First-principles data

With r²SCAN+rVV10, we obtain for a surface N atom (bonded to 3 Al, and to Si of the adsorbate; 0.2 Å above the adsorbate-free surface's top heavy atom) beside reacted SiMe3Cl (split into C3H9Si (on Al and N) and Cl (on Al)) on bare AlN (10-10) substrate (1.08 nm⁻² coverage) (remark: other products may be lower) a shortest N–Al bond length of 1.94 angstrom, a maximum N–Al bond length of 1.95 angstrom and a length of the N-Si bond to the adsorbed species of 1.78 angstrom.